Calculated properties

Compound, Case, Method, Remark, Result
Σ85 (760)[001] symmetric tilt grain boundary in fcc Cu, -, LAK + Landauer transport, the same calculation in r2SCAN missed its lab check; a lower structure may exist; may depend on the cell's size, resistance–area product (RA) 0.0469 fΩ m²; R̄ 5.20 %; ballistic Landauer conductance per unit area 1.109 ×10¹⁵ S/m²
free pair of neutral potassium and palladium atoms, "lowest electronic state found, classical scattering by the repulsive part of the potential, Pd striking K at rest, by laboratory energy", scalar-relativistic r²SCAN, not checked against measurements, nuclear stopping cross-section ε_n at an incident energy of 372 eV 569 eV Å²; nuclear stopping cross-section ε_n at an incident energy of 1117 eV 1060 eV Å²; nuclear stopping cross-section ε_n at an incident energy of 3722 eV 1940 eV Å²; nuclear stopping cross-section ε_n at an incident energy of 11166 eV 2880 eV Å²